Calculated properties

Hf4Zr2CO2 (space group C2/m) was studied in LDA (remark: doubtful: it includes the strain energy of another functional's geometry), where its ΔH<sub>mix</sub> relative to Zr<sub>6</sub>CO<sub>2</sub> (P-31m) and Hf<sub>6</sub>CO<sub>2</sub> (P-31m) equals -1.535 meV atom⁻¹.

Within WC, Zr<sub>4</sub>SnC<sub>2</sub>Sb (space group Amm2) is found to have a mean density of states in a window of roughly ±0.4 eV centred on E<sub>F</sub> of 0.444 states/eV per atom.